DFT results

HSE gives the (11-20) face of Cs4BeP2 (R-3m, rhombohedral) (9.0 Å thin film) a ⟨dNN⟩ of 2.822 Å, a vertical distance between the film's topmost and bottommost nuclei of 6.559 Å and a smallest interatomic separation of 1.995 Å.

GGA-PBEsol gives the (11-20) surface of HfCuZn (P-6m2) (8.6 Å film) a vacuum work function of 4.57 eV.

HSE predicts that Li incorporated on the Cd sublattice (LiCd) in copper cadmium germanium selenide (Cu2CdGeSe4) (Pc, monoclinic) (site fraction 1/4) has a substitution energy E_sub of -0.22 eV.

HSE predicts that In3GaAl2N4P2 (C2, monoclinic) (remark: doubtful: it includes the strain energy of another functional's geometry) has an excess enthalpy over a mechanical mixture of Imm2 Ga2AlN2P and Imm2 In2AlN2P of 11.74 meV per atom.

GGA-PBEsol gives the (110) face of MgY3Pd2CuAl2 (Amm2, orthorhombic) (7.5 Å thin film) a surface energy γ of 1.49 J/m².

GGA-PBEsol predicts that the (110) face of half-Heusler TiNiSb (6.2 Å thin film) has a surface energy γ of 1.33 J/m².

DFT-LDA predicts that a neutral interstitial H atom (H_i) in Cs3Ag3P2 (R-3m, rhombohedral) (vs. pure elements, 32 atoms/cell) (remark: doubtful: it includes the strain energy of another functional's geometry) has an energy of formation of 0.62 eV.

HSEsol predicts that the (100) face of LaRhNiSnAs (P4/nmm, tetragonal) (8.6 Å thin film) (remark: doubtful: it includes the strain energy of another functional's geometry) has a surface energy γ of 1.22 J/m².

GGA-PBEsol predicts that H substituting for O (next to 2 Cu) in Ba2CuO3 (Immm) (1 in 15) has a substitution energy E_sub of 2.45 eV.

EAM (force field) predicts that the (11-20) face of FeCo7 (P-6m2, hexagonal) (6.1 Å thin film) has a surface energy γ of 2.23 J/m².

HSE06+D3 gives an atomically thin sheet of ZrPtSe4 (C2/m, monoclinic) (1-layer-thick film) a ⟨dNN⟩ of 2.564 Å, an out-of-plane distance between the outermost atoms of 3.384 Å, a lattice constant a of 3.728 Å and a b of 12.39 Å.

AM05 gives Rb2CdNiF6 (Fm-3m) (remark: not the ground state) a magnetic moment per atom of 0.20 μ_B/atom.